Computed values

Mg5SeS4 (space group No. 166), temperature: 900, bands: hse06, doping: 19 / Boltzmann transport with scattering in proportion to the density of states (r2SCAN's bands fitted to HSE06's, with spin-orbit coupling) / Seebeck coefficient at 900 K and an electron concentration of 10¹⁹ cm⁻³ (scattering rate proportional to the DOS) -344 μV K⁻¹ / p-type Seebeck coefficient S (10¹⁹ cm⁻³, 900 K, DOS-proportional scattering) 331 μV K⁻¹
zinc orthosilicate-III (space group No. 62), temperature: 900, bands: hse06, doping: 19 / Boltzmann transport with scattering in proportion to the density of states (r2SCAN's bands fitted to HSE06's, with spin-orbit coupling) / Seebeck coefficient at 900 K and an electron concentration of 10¹⁹ cm⁻³ (scattering rate proportional to the DOS) -271 μV K⁻¹ / p-type Seebeck coefficient S (10¹⁹ cm⁻³, 900 K, DOS-proportional scattering) 520 μV K⁻¹
Bi3W2SbO12 (space group No. 1), temperature: 900, doping: 19 / scattering in proportion to the density of states in r2SCAN / Seebeck coefficient at 900 K and an electron concentration of 10¹⁹ cm⁻³ (scattering rate proportional to the DOS) -523 μV K⁻¹ / p-type Seebeck coefficient S (10¹⁹ cm⁻³, 900 K, DOS-proportional scattering) 522 μV K⁻¹
Mg3ZnSe4 (space group No. 215), temperature: 900, bands: hse06, doping: 19 / Boltzmann transport with scattering in proportion to the density of states (r2SCAN's bands fitted to HSE06's, with spin-orbit coupling) / Seebeck coefficient at 900 K and an electron concentration of 10¹⁹ cm⁻³ (scattering rate proportional to the DOS) -182 μV K⁻¹ / p-type Seebeck coefficient S (10¹⁹ cm⁻³, 900 K, DOS-proportional scattering) 465 μV K⁻¹
Cd5OS4 (space group No. 119), temperature: 900, bands: hse06, doping: 19 / Boltzmann transport with scattering in proportion to the density of states (r2SCAN's bands fitted to HSE06's, with spin-orbit coupling) / Seebeck coefficient at 900 K and an electron concentration of 10¹⁹ cm⁻³ (scattering rate proportional to the DOS) -166 μV K⁻¹ / p-type Seebeck coefficient S (10¹⁹ cm⁻³, 900 K, DOS-proportional scattering) 479 μV K⁻¹
InGa2Te3 (space group No. 12), temperature: 900, bands: hse06, doping: 19 / Boltzmann transport with scattering in proportion to the density of states (r2SCAN's bands fitted to HSE06's, with spin-orbit coupling) / Seebeck coefficient at 900 K and an electron concentration of 10¹⁹ cm⁻³ (scattering rate proportional to the DOS) -335 μV K⁻¹ / p-type Seebeck coefficient S (10¹⁹ cm⁻³, 900 K, DOS-proportional scattering) 389 μV K⁻¹
Ag2InGaSe4 (space group No. 82), temperature: 900, bands: hse06, doping: 19 / Boltzmann transport with scattering in proportion to the density of states (r2SCAN's bands fitted to HSE06's, with spin-orbit coupling) / Seebeck coefficient at 900 K and an electron concentration of 10¹⁹ cm⁻³ (scattering rate proportional to the DOS) -121 μV K⁻¹ / p-type Seebeck coefficient S (10¹⁹ cm⁻³, 900 K, DOS-proportional scattering) 363 μV K⁻¹
Ga2GeTe (space group I-42d), temperature: 900, bands: hse06, doping: 19 / Boltzmann transport with scattering in proportion to the density of states (r2SCAN's bands fitted to HSE06's, with spin-orbit coupling) / Seebeck coefficient at 900 K and an electron concentration of 10¹⁹ cm⁻³ (scattering rate proportional to the DOS) -116 μV K⁻¹ / p-type Seebeck coefficient S (10¹⁹ cm⁻³, 900 K, DOS-proportional scattering) 284 μV K⁻¹